First-principles data

When Gd on Ge's site in α-GeTe (R3m) is calculated with r2SCAN+rVV10, the Bader charge of the Gd atom in charge state +1 is 1.70 e.
When a Gd-for-C substitution (GdC) in 3C-carborundum (No. 216) is calculated with r2SCAN (remark: this charge state isn't settled), the Bader charge of the Gd atom in charge state +1 is 1.22 e.